Computed values

tetragonal Ta2Mn3O8 (No. 88) | r²SCAN | calculated energy gap: 2.27 eV
tetragonal ZrSiSe (zirconium silicon selenide) (No. 129) | phonons alone in PBEsol, at 300 K | electron mean free path at 300 K: 24.1 nm
tetragonal V3Mg2Pb2NaO12 (No. 142) | r2SCAN+U | magnetization M: 0.00 μB per atom
monoclinic CdMg2Cl6 (No. 12), temperature: 300 | Boltzmann equation in r2SCAN+rVV10 | lattice thermal conductivity (κxx + κyy + κzz)/3 at 300 K (r2SCAN, BTE): 2.60 W m⁻¹ K⁻¹ | κ_lat along the lowest-conductivity axis (T = 300 K, r2SCAN+rVV10): 0.79 W m⁻¹ K⁻¹ | lattice thermal conductivity anisotropy ratio κ_max/κ_min at 300 K (BTE, r2SCAN): 4.54 | average frequency-normalised phonon broadening at 300 K from r2SCAN including dispersion interactions: 3.1 % | Wigner coherence term as a fraction of the total lattice thermal conductivity at 300 K (r2SCAN, Boltzmann transport): 7.95 %